Simulation summary

## rock-salt AlN, -0.75% uniaxial deformation along [001]
WC results
hole effective mass (harmonic mean over directions): 0.629 m0

## Sc6RuSe2 (#189), constrained to the Sc6RuTe2 lattice
r2SCAN results
electronic density of states near the Fermi level (within about 0.2 eV): 0.998 states/eV per atom

## Co2NiCu3Sn2 (#6)
PBEsol results
mean atomic volume: 13 A^3/atom

## Na2TiWN4 (#82)
WC results
remark: doubtful
hole effective mass (harmonic mean over directions): 1.467 m0